{"formula": "Pb7Se4Te3", "sg": "#71", "case": "neutral V_Te (site 1 of 2), 28-atom simulation cell, with respect to the elemental phases", "xc": "AM05", "remark": "doubtful: it includes the strain energy of another functional's geometry", "ΔEf [eV]": 2.17}
{"formula": "Bi2Sb4SeTe8", "sg": "#156", "case": "neutral Bi_Sb (site 2 of 4), 45-atom simulation cell, with respect to the elemental phases", "xc": "rVV10", "ΔEf [eV]": -0.34}
{"formula": "Hf4ZrSe8Te2", "sg": "#156", "case": "neutral V_Hf (site 2 of 4), 45-atom simulation cell, with respect to the elemental phases", "xc": "r2SCAN+D3(BJ)", "ΔEf [eV]": 5.20}
{"formula": "Zr2Se(11-20)", "sg": "#194", "case": "film 6.9 angstroms in thickness", "xc": "HISS", "computed band gap [eV]": 0.00}
{"formula": "WMoGe2(11-20)", "sg": "#187", "case": "film 6.3 angstroms in thickness", "xc": "r2SCAN+SOC", "remark": "doubtful: it includes the strain energy of another functional's geometry", "γ_surf [J/m2]": 2.19}
{"formula": "Ti6MoCo5", "sg": "#12", "case": "Al_Co (site 2 of 3), on 1 of 15 sublattice sites", "xc": "r2SCAN+rVV10", "remark": "doubtful: the cells may be in different spin or electronic states, so their differences needn't come from the stated change", "mean density of states in a window of roughly ±0.4 eV centred on EF [states/eV per atom]": 0.585, "total spin moment ms of the cell [μ_B]": 8.72}
{"formula": "Zn3Ga2Ge3N8", "sg": "#35", "case": "Bi_Ge (site 2 of 2), on 1 of 6 sublattice sites", "xc": "v2-sregTM", "mean density of states in a window of roughly ±0.4 eV centred on EF [states/eV per atom]": 0.092}
{"formula": "IrCu", "sg": "C2/m", "case": "(100) surface, 17.1 Å film", "xc": "GGA-PBEsol", "mean density of states in a window of roughly ±0.2 eV centred on EF [states/eV per atom]": 1.207}
{"formula": "YCuBC", "sg": "#129", "xc": "HISS", "computed band gap [eV]": 0.00}
{"formula": "WIr8(001)", "sg": "#139", "case": "film 7.7 angstroms in thickness", "xc": "GGA-PBEsol", "γ_surf [J/m2]": 3.56}
{"formula": "KMnCl3(001)", "sg": "#11", "case": "film 8.0 angstroms in thickness", "xc": "r²SCAN", "remark": "not the ground state", "conduction band minimum below the vacuum level [eV]": 2.86}
{"formula": "Y3RhAl3Sn2", "sg": "#189", "xc": "SevenNet-0 (machine-learned potential)", "remark": "without LO-TO splitting", "top zone-centre optical mode [cm^-1]": 306}
{"formula": "CaPd4In2(100)", "sg": "#136", "case": "film 11.7 angstroms in thickness", "xc": "r²SCAN", "average nearest-neighbour interatomic distance [Å]": 2.676, "z_max − z_min of the slab's atomic positions [Å]": 10.31, "shortest interatomic distance [Å]": 2.589}
{"formula": "TaNb2W8(001)", "sg": "#12", "case": "film 20.6 angstroms in thickness", "xc": "DFT-LDA", "remark": "doubtful: it includes the strain energy of another functional's geometry", "γ_surf [J/m2]": 3.83}
{"formula": "Ni2ZrGe2", "sg": "#129", "xc": "DFT-LDA", "computed band gap [eV]": 0.00}
{"formula": "CaMgAuAl(110)", "sg": "#12", "case": "film 8.1 angstroms in thickness", "xc": "HSE12s", "computed band gap [eV]": 0.00}
{"formula": "GaAl3BAs5", "sg": "Imm2", "case": "(100) surface, 7.7 Å film", "xc": "HSE", "computed minimum direct energy gap [eV]": 1.487}
{"formula": "Cs2SiH2F4(010)", "sg": "#12", "case": "film 5.9 angstroms in thickness", "xc": "r²SCAN", "computed minimum direct energy gap [eV]": 4.766}
{"formula": "CaLaPt4Sn2", "sg": "#187", "case": "In_Sn, on 1 of 8 sublattice sites", "xc": "HSE", "mean density of states in a window of roughly ±0.4 eV centred on EF [states/eV per atom]": 0.413}
{"formula": "Sc5Al3", "sg": "#12", "case": "Ge_Al (next to 12 Sc), on 1 of 12 sublattice sites", "xc": "SG4", "mean density of states in a window of roughly ±0.4 eV centred on EF [states/eV per atom]": 1.054}
{"formula": "NbSn2S6", "sg": "#12", "xc": "HISS", "mean density of states in a window of roughly ±0.2 eV centred on EF [states/eV per atom]": 0.171}
{"formula": "In3Al2P4As", "sg": "Imm2", "case": "(010) surface, 6.1 Å film", "xc": "HISS", "computed band gap [eV]": 1.02}
{"formula": "TaCo2Al", "sg": "Fm-3m", "case": "Ga substituting for Co, 1 in 16", "xc": "OFR2", "mean density of states in a window of roughly ±0.4 eV centred on EF [states/eV per atom]": 0.270, "spin polarization around the Fermi energy [%]": 35.17, "total spin moment ms of the cell [μ_B]": 16, "max. atomic spin moment ms [μ_B]": 1.144}
{"formula": "ThCuAsO(100)", "sg": "#129", "case": "film 7.9 angstroms in thickness", "xc": "HSE", "conduction band minimum below the vacuum level [eV]": 2.84}
{"formula": "LaPt2Zn2(100)", "sg": "#139", "case": "film 6.0 angstroms in thickness", "xc": "GGA-PBEsol", "remark": "doubtful", "mean density of states in a window of roughly ±0.2 eV centred on EF [states/eV per atom]": 0.341}
{"formula": "La3GeN", "sg": "#127", "xc": "r2SCAN+rVV10+SOC", "volume [Å³ per atom]": 25.0}
{"formula": "wolframite-type GaNbO4(001)", "case": "film 12.4 angstroms in thickness", "xc": "TM", "remark": "doubtful: it includes the strain energy of another functional's geometry", "γ_surf [J/m2]": 1.48}
{"formula": "TiNi2Cu(001)", "sg": "#59", "case": "film 8.7 angstroms in thickness", "xc": "MACE-MPA-0 (machine-learned potential)", "γ_surf [J/m2]": 2.01}
{"formula": "Gd4RhIn", "sg": "F-43m", "case": "neutral Rh vacancy, 24-atom cell", "xc": "GGA-PBEsol", "average outward breathing displacement of the defect's nearest neighbours [Å]": 0.001, "maximum change in position of a host atom [Å]": 0.092}
{"formula": "Mg4Sc6HfZr", "sg": "#139", "xc": "GGA-PBEsol", "formation energy from the elements [eV per atom]": -0.03}
{"formula": "V2Mo2S4Te3Se", "sg": "#6", "xc": "r2SCAN+D3(BJ)", "computed band gap [eV]": 0.00}
{"formula": "WMo3Fe8", "sg": "#156", "case": "neutral V_Fe (site 1 of 4), periodic cell with 36 atoms", "xc": "GGA-PBEsol", "remark": "doubtful", "mean density of states in a window of roughly ±0.4 eV centred on EF [states/eV per atom]": 1.218, "spin polarization around the Fermi energy [%]": 10.44, "max. atomic spin moment ms [μ_B]": 1.515}